NbWSeTe3 in P3m1, trigonal by r²SCAN+rVV10 (remark: doubtful: two programs disagree under rVV10) => density of states N(E) averaged over approximately EF ± 0.2 eV 0.576 states/eV per atom
Ti3Ag in Pm-3n, -2% biaxial strain in the (001) plane by OFR2 => density of states N(E) averaged over approximately EF ± 0.2 eV 1.125 states/eV per atom, energy relative to the unstrained structure 12.07 meV per atom, mean in-plane stress (negative in compression) -5.666 GPa
4H-gold in P63/mmc, hexagonal, started as P63/mmc by DFT (PBEsol) => density of states N(E) averaged over approximately EF ± 0.2 eV 0.291 states/eV per atom, direction-averaged Drude plasma frequency 8.659 eV, ab-plane unscreened plasma frequency 8.726 eV, unscreened plasma frequency along c 8.522 eV, orientation-averaged ρλ product 8.550 10⁻¹⁶ Ω m², basal-plane ρλ 8.298 10⁻¹⁶ Ω m² [experimental value: Au (Fm-3m): plasma energy = 9.1 eV (Drude model parameter), plasma energy = 9.02 eV (Drude fit to measurements, epsilon infinity taken as 1)]
barium yttrium zirconium oxide Ba2YZrO6 in C2/m, monoclinic, -2.4% biaxial strain in the (001) plane by GAM => density of states N(E) averaged over approximately EF ± 0.2 eV 1.021 states/eV per atom, energy relative to the unstrained structure 11.78 meV per atom, mean in-plane stress (negative in compression) -4.545 GPa
LaScIn4 in P6/mmm by SOGGA11 (remark: doubtful) => density of states N(E) averaged over approximately EF ± 0.2 eV 0.445 states/eV per atom
SrAg2GaSi in I4mm by AM05 => density of states N(E) averaged over approximately EF ± 0.2 eV 0.380 states/eV per atom
Ti3NbMoGe3 in P4mm by r2SCAN meta-GGA => density of states N(E) averaged over approximately EF ± 0.2 eV 0.456 states/eV per atom, near-EF spin polarization 2.84 %, maximum spin magnetic moment on a single atom 0.764 μ_B
intermetallic SrMg5 in P6/mmm, hexagonal by HISS => density of states N(E) averaged over approximately EF ± 0.2 eV 0.527 states/eV per atom, Voigt–Reuss–Hill shear modulus 18.30 GPa, Hill-averaged Young's modulus 45.59 GPa, elastic stiffness c11 47.25 GPa, elastic stiffness c12 23.60 GPa, elastic stiffness c13 15.07 GPa
intermetallic ZrNi4Sn in F-43m, cubic by MS-B86bl => density of states N(E) averaged over approximately EF ± 0.2 eV 0.841 states/eV per atom
intermetallic Ag4Al3 in Immm, orthorhombic, +1% biaxial strain in the (001) plane by r2SCAN meta-GGA => density of states N(E) averaged over approximately EF ± 0.2 eV 0.253 states/eV per atom, energy relative to the unstrained structure 1.559 meV per atom, mean in-plane stress (negative in compression) 1.551 GPa
AsCu3 in Pm-3m, at 3 GPa by DFT-LDA => density of states N(E) averaged over approximately EF ± 0.2 eV 0.266 states/eV per atom
NbBSe in R-3m, rhombohedral, +1.5% uniaxial strain along [1-100] by rev-vdW-DF2 => density of states N(E) averaged over approximately EF ± 0.2 eV 0.233 states/eV per atom
YAu5 in F-43m by MS1 => density of states N(E) averaged over approximately EF ± 0.2 eV 0.491 states/eV per atom
intermetallic MgZrPdAg in F-43m, cubic by TM => density of states N(E) averaged over approximately EF ± 0.2 eV 0.779 states/eV per atom, average Fermi velocity 3.934 10⁵ m/s
SrIrZn2 in R3m, -3% biaxial strain in the (0001) plane by HSE06 hybrid DFT => density of states N(E) averaged over approximately EF ± 0.2 eV 0.293 states/eV per atom, average Fermi velocity 5.538 10⁵ m/s, energy relative to the unstrained structure 28.32 meV per atom, mean in-plane stress (negative in compression) -6.797 GPa
CaMn2Si2N in I4/mmm, tetragonal by DFT-LDA (remark: not the ground state) => density of states N(E) averaged over approximately EF ± 0.2 eV 0.672 states/eV per atom, near-EF spin polarization 21.67 %, maximum spin magnetic moment on a single atom 1.202 μ_B
Zr2BTe in R-3m, rhombohedral by SCAN => density of states N(E) averaged over approximately EF ± 0.2 eV 0.419 states/eV per atom, average Fermi velocity 5.080 10⁵ m/s
intermetallic LaCu3 in R-3m, rhombohedral by DFT (PBEsol) => density of states N(E) averaged over approximately EF ± 0.2 eV 0.618 states/eV per atom, average Fermi velocity 4.249 10⁵ m/s, Voigt–Reuss–Hill shear modulus 30.32 GPa, Hill-averaged Young's modulus 81.39 GPa, elastic stiffness c11 155.1 GPa, elastic stiffness c12 69.62 GPa
intermetallic InPdAu6 in I4/mmm, tetragonal by DFT-LDA => density of states N(E) averaged over approximately EF ± 0.2 eV 0.319 states/eV per atom
Hf2Pb in Cmcm, on the lattice of Ti2Pb by DFT (PBEsol) => density of states N(E) averaged over approximately EF ± 0.2 eV 0.637 states/eV per atom
intermetallic AuSnBi in F-43m, cubic by DFT-LDA => density of states N(E) averaged over approximately EF ± 0.2 eV 0.367 states/eV per atom, average Fermi velocity 7.769 10⁵ m/s
SrMgPt2Si2 in P-3m1 by HSE06 hybrid DFT => density of states N(E) averaged over approximately EF ± 0.2 eV 0.302 states/eV per atom, Voigt–Reuss–Hill shear modulus 45.30 GPa, Hill-averaged Young's modulus 117.8 GPa, elastic stiffness c11 200.9 GPa, elastic stiffness c12 90.82 GPa, elastic stiffness c13 53.07 GPa
barium ruthenium copper germanide BaRuCuGe2 in I-4m2, tetragonal by revTPSS => density of states N(E) averaged over approximately EF ± 0.2 eV 0.592 states/eV per atom
intermetallic CuAl in P42/mmc, tetragonal by TPSS (remark: doubtful) => density of states N(E) averaged over approximately EF ± 0.2 eV 0.264 states/eV per atom